Simulation summary

With DFT-PBEsol, we obtain for the (0001) surface of CoNi2Cu2 (P-3m1) (10.2 Å film) a surface energy σ of 1.64 J/m^2.
Calculations on the (10-10) face of RuCoCu (P-3m1, #164) (thickness t = 8.9 Å) with DFT-HSE06 (remark: doubtful: it includes the strain energy of another functional's geometry) yield a surface energy σ of 2.17 J/m^2.